Simulation summary

[r2SCAN+rVV10 with HSE06 band edges] I-42d MgGeAs2(101) on R-3 MgPdF6(11-20): VBO (MgGeAs₂ − MgPdF₆) = 3.14 eV, CBO (MgGeAs₂ − MgPdF₆) = 0.42 eV
[HSE06 hybrid DFT] F-43m AlP(110) on F-43m CuBr(110) (remark: not checked against measurements): VBO (AlP − CuBr) = -0.26 eV, CBO (AlP − CuBr) = -0.18 eV